* Nb₃Ta₂C₅ (#166): DFT-LDA density of states within about 0.2 eV of the Fermi level 0.357 states/eV per atom
* AlGa₃Zn₂O₈ (#166), +1.5% biaxial strain in the (0001) plane: DFT (PBEsol) (remark: doubtful) hole mass (harmonic mean over directions) 1.408 m_e
* AlSc₇N₈ (#12), +1% uniaxial strain along [010]: DFT (PBEsol) lattice constant a 13.62 Å, lattice constant b 3.158 Å, lattice constant c 10.35 Å, density 4.326 g/cm³, mean distance to the nearest neighbour 2.187 Å, shortest distance from N to its first shell of neighbours 2.155 Å
* AlInSc₂N₄ (#8): DFT (PBE) lowest optical phonon at the zone centre (negative if imaginary) 143.9 cm⁻¹, mean electronic relative permittivity 8.733